[r2SCAN+rVV10] Si(100)-(2×1) with coadsorbed NH2 and H (one pair per dimer, all NH2 along one edge of the dimer row), band of the wag of NH2 bonded to Si (mixed with the Si-N stretch of NH2 bonded to Si; the higher in wavenumber of 2 such; one mode per cell) at the reacting site after the step N-H* + MoO2Cl2 → N-MoO2Cl* + HCl, in-plane cell area of 1.2 nm² (remark: the product may have lower forms): harmonic normal-mode frequency = 623 cm-1, harmonic vibrational frequency upon H-to-D isotopic substitution = 496 cm-1